First-principles data

RPA+ on HSE06's orbitals gives Li migration by the interstitial mechanism in ZrO2 (monoclinic, charge +1) (remark: this method missed its lab check) a diffusion barrier in the (1 0 0) plane of 1.18 eV.
r²SCAN gives the arsenic–vacancy pair moving on the silicon sublattice in orthorhombic nickel monosilicide (space group Pnma, no. 62) a migration barrier height along [0 1 0] of 1.51 eV, an energy at the top of the highest solute-atom jump of 1.15 eV and a 3D migration energy Em (upper bound) of 1.89 eV.
r²SCAN predicts that interstitial silver (Agᵢ) diffusion in zinc-blende boron nitride (neutral, unpaired electrons: 1) (remark: this method missed its lab check) has a migration energy for three-dimensional diffusion of 2.86 eV.
r²SCAN gives Fe migration by the interstitial mechanism in AlAs (space group F-43m) (zinc-blende, charge +1, unpaired electrons: 3) a migration barrier in all three dimensions of 0.59 eV.
r2SCAN on a learned potential's paths gives Ba migration by the vacancy mechanism in BaPd2InGa (space group P4/nmm) (path: the easiest) a diffusion barrier of 2.07 eV.
HSE gives interstitial iron (Feᵢ) diffusion in ordered crystalline IGZO (+3 charge state, unpaired electrons: 5) (remark: this method missed its lab check) an E_mig for diffusion along [0 1 0] of 1.17 eV.
r2SCAN+rVV10 on a learned potential's paths gives magnesium vacancy hopping in magnesium hexafluoroantimonate (MgSb₂F₁₂) (space group P1̄, no. 2) (ion charge: 2, path: the easiest) a diffusion barrier of 1.80 eV.
RPA+ on HSE06's orbitals gives interstitial palladium (Pdᵢ) diffusion in zinc-blende cadmium telluride (neutral) (remark: this method missed its lab check) a migration energy for three-dimensional diffusion of 0.35 eV.
r²SCAN gives interstitial gallium (Gaᵢ) diffusion in zircon-type hafnium silicate (space group I4₁/amd, no. 141) (+3 charge state) a migration barrier height along [0 0 1] of 0.32 eV and a 3D migration energy Em (upper bound) of 1.79 eV.
HSE gives interstitial helium (Heᵢ) diffusion in wurtzite aluminum nitride (space group P6₃mc, no. 186) (neutral) a migration barrier height along [0 0 1] of 1.74 eV.
RPA+ on HSE06's orbitals predicts that interstitial titanium (Tiᵢ) diffusion in rock-salt magnesium oxide (+4 charge state) (remark: In r2SCAN another form that isn't compact lies up to 0.3 eV below the one that the barrier counts from; this method missed its lab check) has a migration energy for three-dimensional diffusion of 2.56 eV.
HSE06 on a learned potential's paths gives Cu migration by the interstitial mechanism in BiCuOTe (space group P4/nmm) (charge: 1, path: the easiest) a diffusion barrier of 0.07 eV.
r²SCAN predicts that interstitial fluorine (Fᵢ) diffusion in rhombohedral lithium tantalate (-1 charge state) (remark: this method missed its lab check) has a migration energy for three-dimensional diffusion of 0.58 eV.
HSE gives Sn migration by the interstitial mechanism in LaAlO3 (space group R-3c) (rhombohedral, charge +4) (remark: In r2SCAN a form with the displaced host atom further from the guest, or the host further rearranged, lies up to 0.5 eV below the lowest compact form) a migration barrier in all three dimensions of 3.11 eV.
CCSD(T) embedded in RPA+ predicts that H migration by the interstitial mechanism in Si3N4 (β-phase, charge +1) (remark: this method missed its lab check) has an E_mig for diffusion along [0 0 1] of 1.27 eV.
Measurements on Cu (phase not stated) find an activation energy of diffusion of 257.5 kJ/mol (for Ru, 1221 to 1335 K, radiotracer). r²SCAN gives the ruthenium–vacancy pair moving on the copper sublattice in fcc copper (space group Fm3̄m, no. 225) a migration barrier in all three dimensions of 1.23 eV, an energy at the top of the highest solute-atom jump of 1.23 eV, an Arrhenius activation energy for diffusion of 2.38 eV, a vacancy formation energy E_f of 1.18 eV and a vacancy–solute binding energy (positive values indicate attraction) of 0.03 eV.